{"formula": "SiGe (F-43m) with V on 6.25% of the Ge sites (1.5×10²¹ cm⁻³)", "case": "ordered alloy, periodic array of neutral dopants, at the undoped r2SCAN lattice, no spin-orbit coupling", "xc": "r2SCAN", "remark": "not checked against measurements", "mean energy of the majority-spin V d level in the conduction band relative to the VBM [eV]": 1.30, "bottom of the majority-spin V d level in the conduction band, above the valence band edge [eV]": 0.95, "top of the V d level in the majority-spin channel of the conduction band above the valence band maximum [eV]": 1.96, "fractional occupation of the majority-spin V d level in the CB [%]": 0.0, "localization on V of the majority-spin V d level in the CB [%]": 54}
{"formula": "Si vacancy near the SiO2 interface with fully relaxed (001)-oriented Si0.75Ge0.25", "case": "3.8 Å into the Si0.75Ge0.25 from interface 1, at a site bonded to 1 Ge + 3 Si", "xc": "TASK", "remark": "one site in one model; one charge is only metastable; includes a wider rearrangement of the stack; the defect moves or rebonds away from this site; not converged with the cell's size; the same calculation in HSE06 missed its lab check", "thermodynamic charge-state transition energy (0/-1) from the valence band top of Si0.75Ge0.25 [eV]": 0.96}
{"formula": "Mo thermal ALD on Mo(321) with Mo(CO)6 as the precursor and CH3OH as the co-reactant", "case": "doses: 10 Pa for 2 s then 100 Pa for 10 s, with 5 s purges", "xc": "a mean-field microkinetic model on r2SCAN+rVV10//rev-vdW-DF2 (worse than guessing on published processes)", "remark": "this model missed its lab check; every site acts as a step edge in the model; the model has no sink for the precursor's carbon, so any that stays limits growth; saturation is unsure, as dense layers rebuild the surface; no growth of Mo, with solid C favoured; that may be false, as this functional puts deposition too far uphill", "net Mo GPC at 300 °C [atoms/nm²]": 0.00}
{"formula": "a single Pt adatom at a B step (with a triangular microfacet) of Al(111)", "xc": "transition-state theory on PBEsol with r2SCAN+rVV10's prefactor", "remark": "the same calculation in r2SCAN+rVV10 missed its lab check on barriers; the adatom is metastable, as it's lower once it enters or rearranges the surface; the prefactor is assumed, and may be tenfold off; only a scale, as the barrier is under 3 kT", "exchange-mediated step-descent rate per path, 25 °C [s⁻¹]": 6.3e+11, "exchange-mediated step-descent rate per path, 100 °C [s⁻¹]": 8e+11, "exchange-mediated step-descent rate per path, 250 °C [s⁻¹]": 1.1e+12, "exchange-mediated step-descent rate per path, 400 °C [s⁻¹]": 1.3e+12}
{"formula": "β-Si3N4", "sg": "P63/m", "case": "Pd on Si's site, charge -2, spin 1, about Cs symmetry, nucleus: Si with 4 N at 1.64 to 1.77 Å, 2.95 Å from the atom with the most spin, mean of 2 alike", "xc": "r2SCAN on HSE06 geometries", "Voronoi spin population of the atom [electrons]": 0.012}
{"formula": "reaction Sc(Me-amd)Cp2* → Sc(CH3NC(CH3)NCH2)Cp2* + H* on Al/Sc-terminated Al3Sc(111) precovered with 10.3 Sc per nm²", "case": "2.03 nm² cell, Me-amd: N,N'-dimethylacetamidinate", "xc": "harmonic transition-state theory on optB88-vdW//rev-vdW-DF2", "remark": "the same calculation in rev-vdW-DF2 missed its lab check on clean surfaces' barriers; may be too fast, as any rise to the separated fragments isn't counted; further bonds break past the saddle", "log10 of the probability of reaction per surface impingement from the gas at 300 °C": 0.0}
{"formula": "gas-phase dissociative electron attachment e⁻ + SnHEt3 → SnEt3⁻ + H", "xc": "CCSD(T)//ωB97X-D3(BJ)", "remark": "not checked against measurements", "thermochemical reaction threshold ΔE(0 K) [eV]": 1.55}
{"formula": "surface-hydroxylated m-ZrO2(-111) (4.5 OH_br/nm²)", "case": "intact adsorbed ZnEt2, coverage 0.75 per nm²", "xc": "r2SCAN on r2SCAN+rVV10 geometries", "remark": "a bond of the surface opens", "ΔE_vac relative to the adsorbate-free surface [eV]": 0.10}